Calculated properties

At the DFT-r2SCAN level, Sc2RhAu6 [C2/m] shows a reflectivity (450 nm) of 50 %, a reflectivity (550 nm) of 56 %, a reflectivity (633 nm) of 54 % and a reflectivity (650 nm) of 53 %.
At the DFT-r2SCAN level, ZrNi5Sb [P4/mmm] shows a reflectivity (450 nm) of 60 %, a reflectivity (550 nm) of 66 %, a reflectivity (633 nm) of 69 % and a reflectivity (650 nm) of 68 %.
According to DFT-r2SCAN, BaAu12 [I4/mmm] has a reflectivity (450 nm) of 44 %, a reflectivity (550 nm) of 60 %, a reflectivity (633 nm) of 69 % and a reflectivity (650 nm) of 71 %.
According to DFT-r2SCAN, FeNiGe4 [I4/mcm] has a reflectivity (450 nm) of 55 %, a reflectivity (550 nm) of 56 %, a reflectivity (633 nm) of 58 % and a reflectivity (650 nm) of 59 %.
According to DFT-r2SCAN, RhAuZn2 [P4/mmm] has a reflectivity (450 nm) of 49 %, a reflectivity (550 nm) of 62 %, a reflectivity (633 nm) of 66 % and a reflectivity (650 nm) of 67 %.
At the DFT-r2SCAN level, Ni2Pd4P3 [Amm2] shows a reflectivity (450 nm) of 44 %, a reflectivity (550 nm) of 49 %, a reflectivity (633 nm) of 53 % and a reflectivity (650 nm) of 53 %.
At the DFT-r2SCAN level, YbPdSn [Pnma] shows a reflectivity (450 nm) of 47 %, a reflectivity (550 nm) of 46 %, a reflectivity (633 nm) of 53 % and a reflectivity (650 nm) of 53 %.
According to DFT-r2SCAN, Cu5ZnP [P4/mmm] has a reflectivity (450 nm) of 44 %, a reflectivity (550 nm) of 54 %, a reflectivity (633 nm) of 68 % and a reflectivity (650 nm) of 70 %.
According to DFT-r2SCAN, Sc2Mg2Au3 [R-3m] has a reflectivity (450 nm) of 56 %, a reflectivity (550 nm) of 54 %, a reflectivity (633 nm) of 63 % and a reflectivity (650 nm) of 64 %.
According to DFT-r2SCAN, MgTiZn6 [P4/mmm] has a reflectivity (450 nm) of 61 %, a reflectivity (550 nm) of 60 %, a reflectivity (633 nm) of 56 % and a reflectivity (650 nm) of 56 %.
At the r2SCAN+rVV10 level, AgTiTe3 [P21/m] shows a reflectivity (450 nm) of 33 %, a reflectivity (550 nm) of 38 %, a reflectivity (633 nm) of 48 % and a reflectivity (650 nm) of 49 %.
At the DFT-r2SCAN level, Sc3As2Se [Immm] shows a reflectivity (450 nm) of 36 %, a reflectivity (550 nm) of 33 %, a reflectivity (633 nm) of 32 % and a reflectivity (650 nm) of 32 %.